Q: What does r2SCAN+rVV10 give for Al5Zn3SiSb3Te4 (Pm, #6)?
A: The theoretical energy gap is 1.40 eV.

Q: What does r²SCAN give for Zn3Zr4 (P6/mmm, #191)?
A: The theoretical energy gap is 0.00 eV.

Q: What does GW (G₀W₀@r2SCAN) give for BPON2 (Cc)?
A: The theoretical energy gap is 6.79 eV.

Q: What does HSE give for Al13Cu3O26H10 (R-3m, #166)?
A: The theoretical energy gap is 3.90 eV.

Q: What does HSE give for SiTeS (I2_12_12_1, #24)?
A: The theoretical energy gap is 1.81 eV.

Q: What does HSE give for matlockite-type BaHCl?
A: The theoretical energy gap is 4.44 eV.

Q: What does r²SCAN give for Ga8As7N (F-43m, #216)?
A: The theoretical energy gap is 0.00 eV.

Q: What does DD-r2SCANH with spin-orbit coupling give for SnBrF (P2_12_12_1, #19)?
A: The theoretical energy gap is 4.77 eV.

Q: What does r2SCAN+rVV10 give for PtCs2Se16 (P-4b2, #117)?
A: The theoretical energy gap is 1.11 eV.

Q: What does HSE give for BiNOF6 (R3, #146)?
A: The theoretical energy gap is 4.64 eV.

Task: estimate the r2SCAN+U result for VY2O5 (C2/c, #15).
Answer: theoretical energy gap 1.17 eV

Q: What does r2SCANh give for Pb2Bi2Ti4O13 (Imm2)?
A: The theoretical energy gap is 1.71 eV.

Task: estimate the r2SCAN+rVV10 result for Hg8Te (P4/m, #83).
Answer: theoretical energy gap 0.00 eV

Task: estimate the HSE result for ordered Cd0.5Zn0.5GeAs2 (I-4, #82).
Answer: theoretical energy gap 0.68 eV

Q: What does r2SCAN+rVV10 give for IrRhTl2S4 (R-3m, #166)?
A: The theoretical energy gap is 0.00 eV.

Q: What does DD-r2SCANH with spin-orbit coupling give for CdRb2SiTe4 (C2, #5)?
A: The theoretical energy gap is 2.66 eV.